| crystal | system | theory | remark | result |
|---|---|---|---|---|
| bcc-Mo bicrystal, asymmetric Σ23 (5 -14 3)/(-5 -13 6), 40.5°, with C interstitial at the boundary | site ranked 61 of 82 from the most stable by a learned potential, 0.66 solute atoms per nm² | DFT (r2SCAN) | - | nearest-neighbour C–Mo spacing (minimum) 1.99 Å; net atomic charge of the C solute from Bader analysis -1.49 e; carbon solute atomic volume from Voronoi tessellation 10.6 Å^3 |
| reaction RuCp2* → Ru(Cp)* + (Cp)* on Ru(0001) precovered with 1.3 (Cp) per nm² | 1.59 nm² cell | optB88-vdW//rev-vdW-DF2 | the same calculation in rev-vdW-DF2 missed its lab check on clean surfaces' barriers; DFT didn't follow the whole path | ETS − EIS, with the adsorbed reactant as initial state 1.52 eV; transition-state energy referenced to the vapour-phase reactant 0.62 eV |
| the aqueous cleavage of the Si-O bond of SiH(OSiH3)2-OSiH3 (a cluster model of hydrogen silsesquioxane) by water (helped by H3PO4) | 3 further explicit waters, etchant at 1 mol/L, associative path | PBE0-D3(BJ)/SMD//B3LYP-D4 | this method missed its lab check | free energy of the pre-reaction complex with respect to the isolated reactants at 25 °C 25.9 kJ/mol; ΔG‡(TS1) vs. separated reactants (Si–O formation, 25 °C) 73.0 kJ/mol; ΔG(separated reactants → intermediate adduct) at 25 °C 69.5 kJ/mol; free energy of the second transition state (Si–O bond breaking and 2 hydrogen transfers) with respect to the isolated reactants at 25 °C 74.4 kJ/mol; G(product complex) − G(separated reactants) at 25 °C 26.8 kJ/mol |
| gaseous PtO⁺ | quartet, cation of: platinum monoxide | r²SCAN-D4//ωB97X-D3(BJ) | the doublet is spin-contaminated, so the true gap may differ much | E_elec(S = 1/2) − E_elec(S = 3/2) 0.15 eV |
| outward diffusion of H at the Si-terminated CoSi2(111) surface | the most weakly bound atom of an adsorbed layer of 10.1 H atoms/nm² (5 per cell), with the others left on the surface, from its most stable site up to 2.58 Å deep to that on the surface | r²SCAN+rVV10 on rescaled rev-vdW-DF2 geometries | not checked against measurements; the thin clean slab is slightly more stable with its upper planes slid; the saddle leads to a state with another adatom moved | overall barrier height excluding zero-point energy 0.56 eV |
| HCOOH* dissociation to HCOO* + H* at the (0001) surface of cobalt | - | r²SCAN+rVV10//rev-vdW-DF2 | not checked against measurements | reaction energy for separately adsorbed reactants and products -0.94 eV |
| Rh(CH2CHCHCH2)* dissociation to Rh(CH2CHCHCH)* + H* at the (111) surface of rhodium | - | optB88-vdW//rev-vdW-DF2 | the same calculation in rev-vdW-DF2 missed its lab check | ETS − EIS, with the adsorbed reactant as initial state 0.59 eV |
| decomposition of adsorbed cyclo[CH(SiH3)CHCHCHCH] to surface-bound cyclopentadienyl and SiH3 on the silicon-terminated (021) face of C49-TiSi2 (lattice constants a < c < b) | - | harmonic transition-state theory on rev-vdW-DF2 | this method missed its lab check on barriers; the barrier may be too low, as DFT didn't follow the whole path | lg(k_fwd/s⁻¹) at 200 °C 2.8; lg(k_fwd/s⁻¹) at 300 °C 4.8; lg(k_fwd/s⁻¹) at 400 °C 6.2; log10 of the reverse rate coefficient in s⁻¹ per surface site at 300 °C, for unit coverages of the reacting species 3.1; log10 of the reactive sticking coefficient at 300 °C -0.7 |